Calculated properties

free pair of neutral helium and barium atoms, lowest electronic state found, relative to the separate atoms / scalar-relativistic PBE0 (remark: not checked against measurements) / interaction energy (1.4 Å apart): 8.603 eV / interaction energy (1.5 Å apart): 6.181 eV / interaction energy (1.6 Å apart): 4.427 eV / interaction energy (1.8 Å apart): 2.275 eV / interaction energy (2 Å apart): 1.213 eV / interaction energy (2.2 Å apart): 0.704 eV